DFT results

Formula & Symmetry & System & Theory & Remark & Result \\
\hline
CaOsO2Te & P4/mmm & - & DFT-PBE & - & density of states within about 0.2 eV of the Fermi level 0.474 states/eV per atom; spin polarisation near the Fermi level 4.04 %; largest spin moment on one atom 0.072 μB \\
Cu2TlSe2O10 & C2/m & (001) biaxial strain, ε = -1.5% & SevenNet-0 (machine-learned potential) & doubtful: it relaxed to a cell whose proportions differ from the given one's by over 8% & energy relative to the unstrained cell 0.942 meV/atom; mean in-plane stress, positive in tension -0.614 GPa \\
Mn2PAs & Pmn21 & -1.5% biaxial strain in the (001) plane & DFT-PBEsol & - & magnetic moment 0.7 μB per atom \\
WNiAl2 & Fm-3m & - & DFT-PBE & - & volume 14 Å³ per atom \\